Computed values

1. RuF5 adsorbed on Ru/Si-terminated CsCl-type RuSi(110) precovered with 16.5 Ru per nm², 0.97 nm² cell: r²SCAN+rVV10//rev-vdW-DF2 (remark: the same calculation in rev-vdW-DF2 missed its lab check on clean surfaces; the program warned about an electronic state; it may split as it lands) binding energy to the surface (negative if bound) -5.87 eV
2. Si-O bond breaking by F⁻(aq) in SiO2 modeled as a Si(OH)2F-OSi(OH)3 cluster, 6 additional explicit water molecules, 1 M etchant, associative mechanism: B3LYP-D4/C-PCM (remark: this method missed its lab check) increase in Gibbs energy at 25 °C across the pair of points setting the barrier in ωB97M-V 60.5 kJ mol⁻¹
3. gas-phase formation of VHCl3 and SiH3SiH2Cl from VCl4 and Si2H6 via ligand exchange: PW6B95-D3(BJ)//ωB97X-D3(BJ) (remark: not checked against measurements) molar reaction enthalpy ΔrH at T = 298 K 49.1 kJ mol⁻¹
4. Ru2Al3 (space group #139), vacancy-mediated tantalum diffusion, from substitutional Ta on the Ru sublattice plus an Ru vacancy, the most stable pair having Ta on an Al site: r2SCAN meta-GGA (remark: not checked against measurements; the host rearranges differently round the pair and the lone vacancy) binding energy of the solute–vacancy pair (positive values mean binding) 0.28 eV
5. GaF3(01-12) with a single extra GaF3 formula unit, reaction Ga(HCOO)2* + F* → GaF(HCOO)2(g) at the added Ga atom (originally bonded to 6 F), periodic surface cell, 2.01 nm² in area: HSE06-D3(BJ)//r²SCAN+rVV10 (remark: not checked against measurements; a state may be metastable) etch product desorption energy 3.21 eV
6. solid Sn(S2CNEt2)4, molecular solid, C2/c, 2 f.u. per primitive cell: r²SCAN-D4//rev-vdW-DF2 (remark: the same calculation in rev-vdW-DF2 missed its lab check on differences between like compounds; melting and decomposition are ignored; this method overstates metal-organics' vapor pressures, on average over tenfold) log₁₀(P_sat/Pa) at 25 °C -16.8, log₁₀(P_sat/Pa) at 325 °C 2.7, log₁₀(P_sat/Pa) at 375 °C 4.2, log₁₀(P_sat/Pa) at 425 °C 5.4, temperature for a sublimation pressure of 1 Torr 581 K
7. carbon interstitial in an asymmetric Σ27 CSL boundary of fcc iridium, misorientation angle 35.4°, boundary planes (1 -4 1)/(-11 -4 5), stability rank 2 (of 148 sites, from the most stable down) by ML interatomic potential, 1.06 solute atoms per nm² of area: r2SCAN meta-GGA nearest-neighbor C-Ir distance (shortest) 1.95 Å, C solute Bader net charge -0.51 e, volume of the Voronoi polyhedron around the C solute 11.6 Å^3
8. gas-phase reaction In(SiH3)Cl2 → InCl2 + SiH3: a collision-limit estimate on r²SCAN-D4//PBE0-D3(BJ) (remark: not checked against measurements) upper-limit estimate of log10(k∞ / s⁻¹) at T = 200 °C -8.3, upper-limit estimate of log10(k∞ / s⁻¹) at T = 300 °C -3.7, upper-limit estimate of log10(k∞ / s⁻¹) at T = 400 °C -0.5
9. theta-alumina, zinc interstitial migration, path: the lowest for long-range travel along one line, charge 0: r2SCAN meta-GGA (remark: a rival form or path lies close; not checked against measurements) migration energy Em at ΔV/V0 = -1.5% (hydrostatic) 0.576 eV, migration energy Em at ΔV/V0 = +1.5% (hydrostatic) 0.402 eV, migration energy at -2% biaxial strain in the (001) plane 0.625 eV, migration energy at +2% biaxial strain in the (001) plane 0.361 eV, diffusion barrier under uniaxial [100] loading, strain -1% 0.524 eV, diffusion barrier under uniaxial [100] loading, strain +1% 0.446 eV
10. amorphous InGaZnO_x (In/Ga/Zn molar ratio 3/2/1), O atom (bonded to 1 In and 2 Ga at 1.87 to 2.21 Å), pristine, quenched model 7: HSE06 on r²SCAN geometries (remark: such values missed their lab check; a learned potential made the glass) ¹⁷O quadrupole coupling constant (C_Q) 5.88 MHz
11. InGaZnO4 in the amorphous phase, Ga atom (bonded to 5 O; 3.04 Å from the defect) at an O vacancy with one H 2.6 Å away (charge -1; as H on metal; the missing O was bonded to 1 In, 1 Ga and 1 Zn; the metals nearest to the vacant site are In at 1.5 Å, Ga at 1.6 Å, Ga at 2.6 Å, Ga at 3.5 Å and Ga at 3.6 Å): HSE06 on r²SCAN geometries (remark: such values missed their lab check; a learned potential made the glass; the structure isn't a minimum in HSE06; metals trap two of the electrons, and in HSE06 such forms are almost never as stable as charge +1) ⁷¹Ga C_Q 10.1 MHz
12. second intermediate in the aqueous cleavage of the Si-N bond of Si(NH2)F2-NHSiH3 (a cluster model of silicon nitride) by HF2⁻ with NH4⁺, 3 further explicit waters, etchant at 1 mol/L, its parts already together, associative path; at this point: adduct: ωB97M-V/SMD//B3LYP-D4 WBI(Si–N_leaving) 0.81, IAO charge on the central Si atom 1.95 e, IAO atomic charge on the departing N atom -1.19 e
13. zinc-blende SiGe (space group F-43m), Fe on Si's site, an ordered alloy, net spin 4 μB at charge 0 and 5 μB at charge -1: r2SCAN meta-GGA (remark: the spin is unsure; depends on the cell's size; from an extrapolated curve; such values missed their lab check) E(q = 0, Req of q = -1) − E(q = 0, Req of q = 0) 0.02 eV, Huang–Rhys S of the final charge state 0 after a vertical transition at the geometry of charge state -1 1.3
14. pseudomorphic Al0.25Ga0.75N on GaN(0001), N atom (bonded to 4 Ga at 1.93 to 1.97 Å; 3.2 Å from the defect's centre; 4.2 Å into the GaN from the interface at the Ga face (0001) of GaN) at an N vacancy (charge +1; 4.2 Å into the GaN from the interface at the Ga face (0001) of GaN) in a stack: HSE06 ΔSCF (remark: atoms' shifts narrowly missed their lab check; one small model of the interface; the alloy is an ordered stand-in) ΔEB(N 1s) relative to the same atom in the defect-free system 0.40 eV
15. amorphous InGaZnO_x (In/Ga/Zn molar ratio 2/3/1), O atom (neighbours Ga at 1.90 Å (which has 5 O), Ga at 1.98 Å (4 O), In at 2.11 Å (5 O), Zn at 2.20 Å (5 O); 2.47 Å from the defect) at an O vacancy (charge 0; the missing O was bonded to 2 In and 2 Ga; nearest metals Ga at 1.6 Å, In at 1.8 Å, In at 2.5 Å, Ga at 2.8 Å and Zn at 2.9 Å), broadening width 1 eV, energies corrected to reproduce the experimental peak in ZnO: r²SCAN with half a core hole (remark: such values missed their lab check; a learned potential made the glass) X-ray absorption onset E_onset at the O K edge (0.25 Mb criterion) 531.73 eV, intensity-weighted mean energy of the O K-edge absorption (528–548 eV) 538.81 eV, position of the 1st of 4 absorption peaks at the O K edge 535.3 eV, energy of the 2nd of 4 maxima in the oxygen K-edge X-ray absorption spectrum 536.9 eV, O K-edge XAS peak energy E_peak (3rd of 4) 539.3 eV, O K-edge XANES peak energy (peak 4 of 4) 545.1 eV
16. O vacancy with added 2 F near the interface of Al-doped HfO2/SiO2 on Si(001), 0.5 Å into the amorphous SiO2 from interface 2, the first interface of SiO2 with HfO2: HSE06 hybrid DFT (remark: one site in one model; not checked against measurements) passivation energy E_pass vs. molecular F2 (EF = Ev + Eg/2 of Si, exothermic if negative) -8.46 eV, passivation reaction energy (negative if exothermic) from 2 HF, releasing H2 (Fermi level at mid-gap of Si) -2.65 eV
17. C-type yttrium oxide, silicon on the yttrium site, on Y bonded to 6 O at 2.28 Å on average, magnetization 1 μB per cell at charge 0 and 0 μB per cell at charge -1, not the lowest-energy form at charge 0: DD-r²SCAN + one-dimensional multiphonon theory with HSE06 coupling (remark: it has rearranged away from the named sites; one charge is never the lowest (negative U); such values missed their lab check badly, and real capture can be far faster) electron capture cross-section σn at room temperature via direct multiphonon emission, defect charge q = 0 before capture 6.8e-15 cm²
18. bare Mo(110), band of the symmetric Mo-O stretch of O bonded to three Mo (one mode per cell) at the reacting site after the step OH* → O* + H* (earlier: OH is adsorbed alone), 1.1 nm² cell: r²SCAN+rVV10 (remark: not checked against measurements; the product may have lower forms) IIR per cell (E ⊥ surface) 4.4 km/mol
19. transition state of the gas-phase protolysis TaH3Cp2 + CH3OH → TaH2(CH3O)Cp2 + H2, singlet PES: ωB97X-D3(BJ) magnitude of the imaginary wavenumber 745 cm⁻¹, bond length d_Ta–H of the additional bond between the two reacting species 2.12 Å, Mayer bond order of the additional Ta–H bond between the two reactants 0.20, q_Hirshfeld (first reactant fragment) 0.21 e
20. gas-phase ligand exchange MoH2(EtCp)2 + SiH3N(CH3)2 → MoH(N(CH3)2)(EtCp)2 + SiH4: PBE0-D3(BJ)//ωB97X-D3(BJ) (remark: not checked against measurements; part of the path wasn't followed, so the barrier may be higher) enthalpy of activation at 298 K (singlet pathway, from separated reactants) 205.5 kJ mol⁻¹
21. one Ga atom on free-standing monolayer 1H-MoS2 with Re in place of one Mo: rev-vdW-DF2 on r²SCAN+rVV10 geometries (remark: the same calculation in r2SCAN+rVV10 missed its lab check) Eb at the lowest-energy site, relative to the free atom (positive = bound) 1.65 eV, penetration transition-state energy vs. free atom 2.63 eV, energy at the most stable site relative to an adatom on the pristine sheet -0.34 eV, energy change from an adatom on the pristine sheet to the transition state for crossing the sheet 3.94 eV
22. Al7BN8 (space group #8), iridium on the boron site, chemically ordered alloy: HSE06 hybrid DFT 0–0 transition energy for hole capture starting from charge state -1 2.99 eV, relaxation energy E_rel (hole capture, initial charge -1) 0.92 eV, average phonon energy for hole capture in charge state -1 66 meV, lower bound on the Huang–Rhys factor S for hole capture in charge state -1 14.1, crossing-point barrier for nonradiative multiphonon hole capture by the center in charge state -1 1.16 eV, PL peak position for radiative hole capture by the -1 charge state 2.07 eV
23. bare monoclinic WO3(001), etch step *OH + *OH → *O + H2O(g) (H2O forming from OH and a neighbouring OH; once the site has reacted with 2 HF), 1.08 nm² cell: transition-state theory on ωB97M-V//r²SCAN+rVV10 (remark: not checked against measurements; the initial surface may have a lower form; the products lie above the transition state) log10 of the first-order rate constant k (s⁻¹) for crossing the barrier at 25 °C -2.9, log10 of the first-order rate constant k (s⁻¹) for crossing the barrier at 250 °C 4.0, log10 of the first-order rate constant k (s⁻¹) for crossing the barrier at 600 °C 7.6
24. amorphous In-Ga-Zn oxide (In:Ga:Zn = 2:1:2), O atom (bonded to 3 In and 1 Ga; to 4 In without the defect; 3.46 Å from the defect) at an O vacancy holding two H (charge 0; as two H on metals; the missing O was bonded to 1 In, 1 Ga and 1 Zn; nearest metals Ga at 1.7 Å, Zn at 2.1 Å, In at 2.2 Å, Zn at 3.4 Å and Ga at 3.5 Å): LAK on r²SCAN geometries (remark: such values missed their lab check; a learned potential made the glass) ¹⁷O quadrupole coupling constant (C_Q) 2.83 MHz